Simulation summary

Formula; Symmetry; Method; Remark; Formation energy [eV/atom]
BaClLuO6; P312, No. 149; r2SCAN meta-GGA; -; -1.4
CsF6HgLi; P312, No. 149; DFT-LDA; -; -2.0
Ru5GeSi4; P4/mmm; PET-MAD-S 1.6 (machine-learned potential); -; -0.6
IrNaS2; R-3m, No. 166; DFT-LDA; -; -0.9
IrMg6Pd2; P-3m1, No. 164; AM05; -; -0.3
Sc6SiSn2Te3; C2/m, No. 12; DFT (PBEsol); doubtful: it relaxed to a cell whose proportions differ from the given one's by over 8%; -0.9
IrNbTa2; Fm-3m, No. 225; mBEEF; -; -0.4
TaNbAl; I4mm; WC; doubtful: it includes the strain energy of another functional's geometry; -0.1